Calculated properties

PBE0 run on Pb2TeS in R-3m, +3% biaxial strain in the (0001) plane, other dimensions held finished: calculated band gap = 1.73 eV
PBEsol run on CdSe in P63mc finished: volumetric mass density = 5.614 g/cm³, mean NN distance = 2.639 angstrom, unit-cell parameter a = 4.311 angstrom, cell length c = 28.15 angstrom, Se-site bond length averaged over the 4 nearest neighbours = 2.639 angstrom [measured: CdSe (cadmoselite, wurtzite type, P63mc): density = 5.66 g/cm³ (X-ray density)]